amorphous In-Ga-Zn oxide (In:Ga:Zn = 3:1:1), 14 Zn atoms, defect-free, quenched sample 4; LAK on r2SCAN geometries (remark: such values missed their lab check; a learned potential made the glass); average magnitude of the ⁶⁷Zn quadrupole coupling constant C_Q over all Zn atoms: 19.8 MHz; mean absolute ⁶⁷Zn quadrupolar coupling constant C_Q over the 10 sites coordinated by 4 O atoms: 20.4 MHz; mean absolute ⁶⁷Zn quadrupolar coupling constant C_Q over the 4 sites coordinated by 5 O atoms: 18.2 MHz
hydroxylated (1̄11) face of monoclinic-phase ZrO₂ bearing 4.5 bridging OH groups per square nanometer, C atom (bonded to 2 C and O) of intact adsorbed acetylacetone (enol), coverage = 0.75/nm2; r2SCAN ΔSCF on r2SCAN+rVV10 geometries (remark: not checked against measurements; at best metastable, as a reacted form is lower; a bond of the surface opens); C 1s binding energy shift vs. gas-phase acetylacetone (reference C bonded to O and 2 C, bond lengths to non-H atoms 1.31, 1.38 and 1.49 Å): -1.31 eV; initial-state part of the C 1s shift (relative to C bonded to O and 2 C in gaseous Hacac, 1.31, 1.38 and 1.49 Å from its heavy neighbours): -0.09 eV; final-state (screening) part of the C 1s shift (relative to C bonded to O and 2 C in gaseous Hacac, 1.31, 1.38 and 1.49 Å from its heavy neighbours): -1.22 eV
bixbyite In₂O₃, vacancy-assisted diffusion of substitutional calcium on indium sites, path: the lowest for long-range travel, charge -4; HSE06 hybrid DFT (remark: the pair may not be bound; a rival form or path lies close; not checked against measurements); lowest principal value of the elastic dipole difference, saddle point minus orientation-averaged ground state (positive = expansive): -8.1 eV; ΔP2 (ΔP1 ≤ ΔP2 ≤ ΔP3), principal values of the saddle-point elastic dipole minus the orientation-averaged ground-state dipole, positive = expansive: 2.4 eV; maximum eigenvalue of the elastic dipole difference P_saddle − ⟨Pgs⟩, with ⟨ ⟩ the average over orientations (positive = expansive): 5.2 eV
Ru at the Cu(111)/α-Al₂O₃(0001) coincidence interface with Al-terminated α-Al₂O₃, 0.72 nm² of interface per solute atom, surface cell ratio 13:4, relative rotation 13.9°, residual Al₂O₃ strain -4.2% / -4.2%; DFT (PBEsol) (remark: not checked against measurements; an idealized interface, with no sites tried inside the Al2O3; the cell's two interfaces act on each other across the thin layer); segregation energy at the preferred site with respect to the substitutional position in bulk Cu (negative = exothermic): -0.21 eV